Cu4LaSb3O4S2Se2 in I4mm was studied in vdW-DF-cx (remark: doubtful: it includes the strain energy of another functional's geometry), where its formation energy referenced to the P4mm phases of Cu2Sb2O2SSe and Cu2La2O2SSe equals -10.93 meV/atom.